DFT results

When the gas-phase dissociative electron attachment e⁻ + NbF4(NHMe) → NbF4⁻ + NHMe is calculated with PBE0-D3(BJ)//ωB97X-D3(BJ) (remark: not checked against measurements), the 0 K thermochemical threshold energy is 1.84 eV.

We ran r2SCAN-D4//ωB97X-D3(BJ) on the gas-phase dissociative ionization e⁻ + HfCp(OH)3 → Hf(OH)3⁺ + Cp + 2 e⁻ (remark: not checked against measurements) and found that its 0 K thermochemical threshold energy is 10.41 eV.

We ran PBE0-D3(BJ)//ωB97X-D3(BJ) on dissociative electron ionisation of isolated Cr(OH)2 (products: Cr(OH), OH⁺, 2 e⁻) (remark: not checked against measurements) and found that its 0 K thermochemical threshold energy is 16.93 eV.

We ran CCSD(T)//ωB97X-D3(BJ) on the gas-phase dissociative ionization e⁻ + PdMe → Pd⁺ + CH3 + 2 e⁻ (remark: not checked against measurements) and found that its 0 K thermochemical threshold energy is 10.13 eV.

When the gas-phase dissociative ionization e⁻ + Al2Me6 → AlMe3⁺ + AlMe3 + 2 e⁻ is calculated with CCSD(T)//ωB97X-D3(BJ) (remark: not checked against measurements), the 0 K thermochemical threshold energy is 9.81 eV.

When the gas-phase dissociative ionization e⁻ + PO(OMe) → P(OMe) + O⁺ + 2 e⁻ is calculated with ωB97M-V//ωB97X-D3(BJ) (remark: not checked against measurements; unsure, as CCSD(T) disagrees), the 0 K thermochemical threshold energy is 21.03 eV.

We ran ωB97M-V//ωB97X-D3(BJ) on the gas-phase dissociative ionization e⁻ + InMe(iBu) → InMe + iBu⁺ (rearranged) + 2 e⁻ (remark: not checked against measurements) and found that its 0 K thermochemical threshold energy is 7.33 eV.

When dissociative electron attachment to gas-phase Rh(CO)(PF3) producing Rh(CO)⁻ and PF3 is calculated with ωB97M-V//ωB97X-D3(BJ) (remark: not checked against measurements; unsure, as CCSD(T) disagrees), the 0 K thermochemical threshold energy is 0.48 eV.

We ran B2GP-PLYP-D3(BJ)//ωB97X-D3(BJ) on the gas-phase dissociative ionization e⁻ + SiH3(tBu) → SiH2(tBu) + H⁺ + 2 e⁻ (remark: not checked against measurements) and found that its 0 K thermochemical threshold energy is 17.42 eV.

We ran B2GP-PLYP-D3(BJ)//ωB97X-D3(BJ) on the reaction WSF2(g) + e⁻ → WF2⁺(g) + S(g) + 2e⁻ (remark: not checked against measurements) and found that its 0 K thermochemical threshold energy is 14.05 eV.

We ran CCSD(T)//ωB97X-D3(BJ) on the gas-phase ion-pair formation e⁻ + SiCl(OMe) → Si(OMe)⁺ + Cl⁻ + e⁻ (remark: not checked against measurements) and found that its 0 K thermochemical threshold energy is 7.30 eV.

We ran CCSD(T)//ωB97X-D3(BJ) on the gas-phase dissociative ionization e⁻ + SiMe2(OH)2 → SiMe(OH)2⁺ + CH3 + 2 e⁻ (remark: not checked against measurements) and found that its 0 K thermochemical threshold energy is 10.39 eV.

We ran PBE0-D3(BJ)//ωB97X-D3(BJ) on the gas-phase ion-pair formation e⁻ + RuMe3 → RuMe2⁺ + CH3⁻ + e⁻ (remark: not checked against measurements) and found that its 0 K thermochemical threshold energy is 9.74 eV.

When the gas-phase DEA reaction SnCl4(OH2) + e⁻ → SnCl3(OH2) + Cl⁻ is calculated with r2SCAN-D4//ωB97X-D3(BJ) (remark: not checked against measurements), the 0 K thermochemical threshold energy is -0.19 eV.

When the gas-phase dissociative electron attachment e⁻ + In(NEtMe)3 → In(NEtMe)2⁻ + NEtMe is calculated with ωB97M-V//ωB97X-D3(BJ) (remark: not checked against measurements), the 0 K thermochemical threshold energy is 0.38 eV.

We ran B2GP-PLYP-D3(BJ)//ωB97X-D3(BJ) on the gas-phase reaction e + GaH3(OH2) → GaH2(OH2) + H⁺ + 2e (remark: not checked against measurements) and found that its 0 K thermochemical threshold energy is 17.02 eV.

When the gas-phase dissociative electron attachment e⁻ + SnMeF2 → SnMeF⁻ + F is calculated with ωB97M-V//ωB97X-D3(BJ) (remark: not checked against measurements), the 0 K thermochemical threshold energy is 2.67 eV.

When the gas-phase reaction e + CFCl2 → CFCl + Cl⁺ + 2e is calculated with B2GP-PLYP-D3(BJ)//ωB97X-D3(BJ) (remark: not checked against measurements), the 0 K thermochemical threshold energy is 15.44 eV.

When the gas-phase ion-pair formation e⁻ + SnH(NMe2) → SnH⁺ + NMe2⁻ + e⁻ is calculated with PBE0-D3(BJ)//ωB97X-D3(BJ) (remark: not checked against measurements), the 0 K thermochemical threshold energy is 9.55 eV.

We ran ωB97M-V//ωB97X-D3(BJ) on the gas-phase ion-pair dissociation e⁻ + CoF(CO) → Co(CO)⁺ + F⁻ + e⁻ (remark: not checked against measurements; unsure, as CCSD(T) disagrees) and found that its 0 K thermochemical threshold energy is 8.81 eV.

We ran r2SCAN-D4//ωB97X-D3(BJ) on the gas-phase ion-pair formation e⁻ + RuH(PF3)3 → Ru(PF3)3⁺ + H⁻ + e⁻ (remark: not checked against measurements) and found that its 0 K thermochemical threshold energy is 9.52 eV.

When the gas-phase dissociative electron attachment e⁻ + Ge(NHMe)4 → Ge(NHMe)3 + NHMe⁻ is calculated with ωB97M-V//ωB97X-D3(BJ) (remark: not checked against measurements), the 0 K thermochemical threshold energy is 3.04 eV.

We ran ωB97M-V//ωB97X-D3(BJ) on the gas-phase dissociative electron attachment e⁻ + IrCp(CO)(SMe2) → IrCp(CO)⁻ + Me2S (remark: not checked against measurements) and found that its 0 K thermochemical threshold energy is 0.57 eV.

When the gas-phase dissociative ionization e⁻ + RhH(chd) → Rh(chd) + H⁺ + 2 e⁻ (chd: 1,3-cyclohexadiene) is calculated with ωB97M-V//ωB97X-D3(BJ) (remark: not checked against measurements), the 0 K thermochemical threshold energy is 16.40 eV.